Calculations on the V$_{3}$Mo$_{2}$Ru(010) surface (Cmmm, #65) (6.4 Å thin film) with SG4 (remark: doubtful: it includes the strain energy of another functional's geometry) yield a surface energy of 3.15 J/m².
With HSE06, we obtain for substitutional gallium on the indium site (Ga$_{\mathrm{In}}$) in CaInB$_{2}$O$_{6}$ (R-3, #148) (site fraction 1/4) a density of states within about 0.4 eV of the Fermi level of 0.342 states/eV per atom.
Calculations on substitutional carbon on the nitrogen site (C$_{\mathrm{N}}$) (site 1 of 9) in BiN$_{9}$ (P-1, #2) (site fraction 1/36) with r²SCAN+D3(BJ)-ATM yield a net spin moment of the cell of 1 μB and a largest spin moment on one atom of 0.244 μB.
Calculations on Sc substituting for Ta in ZrTaIr2Si2 (P21/m) (1 in 4) with r2SCAN yield a substitution energy of -1.00 eV.